Pb3MgZnSn3S8 (space group Cm, no. 8) by DFT (PBEsol) -> energy of formation -0.6 eV per atom
Sr6LiMgIn4 (space group C2/m, no. 12) by HSE06 hybrid DFT -> energy of formation -0.3 eV per atom